{"compound": "(10-10) Cu1 Nd3 S7 Sn1 surface", "space_group": "P63, No. 173", "system": "terminated by S over S and Nd", "method": "r2SCAN meta-GGA", "surface formation energy [J m⁻²]": 0.6}